Calculated properties

r2SCAN meta-GGA predicts that N on O's site in amorphous InGaZnO4 (charge -1, as a nitride ion, with N bonded to Ga at 1.83 Å, In at 2.04 Å, In at 2.04 Å) (remark: a learned potential made the glass; in a larger cell the conduction band may take its electrons) has an ω_max of the defect (harmonic, host fixed) of 770 1/cm and a Bader partial charge on that nitrogen of -1.55 e.